Computed values

| Crystal | Space group | System | observed | Theory | Remark | E_f [eV per atom] |
|---|---|---|---|---|---|---|
| LiAgH₂ | No. 31 | - | - | PBE | - | -0.13 |
| GeO2 | Ima2 | - | GeO2 (phase not stated): formation enthalpy -535 kJ/mol | LAK | doubtful: it includes the strain energy of another functional's geometry | -1.74 |
| In₃Al₃N₂As₄ | No. 156 | - | - | MACE-MPA-0 (machine-learned potential) | - | -0.20 |
| MoReS2Se2 | - | sheet | - | rSCAN | doubtful: it includes the strain energy of another functional's geometry | -0.56 |
| CaNiPCl | I-4m2 | - | - | RPBE | - | -0.70 |
| Ni₂AgSn | No. 225 | - | - | PBEsol | - | -0.10 |
| Ga₂AlAs₃ | No. 8 | - | - | PBEsol | - | -0.35 |
| MgCr4S8 | R3m | - | - | MACE-MPA-0 (machine-learned potential) | doubtful | -0.72 |
| WS₃ | No. 221 | - | - | PBE+D3(BJ) | - | -0.06 |
| CuAuO₂ | No. 164 | - | - | PBEsol+D3 | doubtful: it includes the strain energy of another functional's geometry | -0.05 |
| HfMoZr₂Te₈ | - | 2D sheet | - | PBEsol | doubtful: it includes the strain energy of another functional's geometry | -0.58 |
| VSnSe₄ | No. 156 | - | - | PBE+D3(BJ) | - | -0.44 |